{"compound": "a-Ga2O3 with interstitial H", "system": "180-atom sample no. 6, Fermi level at the conduction band minimum, against ½H2", "method": "r²SCAN", "remark": "a learned potential made the glass; the activation energy is too high, to judge by measurements", "E_f + E_m (lowest formation energy, long-range migration barrier), q = +1 [eV]": 0.89}
{"compound": "interstitial H in amorphous In-Ga-Zn-O with an In:Ga:Zn atomic ratio of 2:2:1", "system": "168-atom sample no. 2, Fermi level at the conduction band minimum, against ½H2", "method": "HSE", "remark": "a learned potential made the glass; the activation energy is too high, to judge by measurements", "E_f + E_m (lowest formation energy, long-range migration barrier), q = +1 [eV]": 0.24}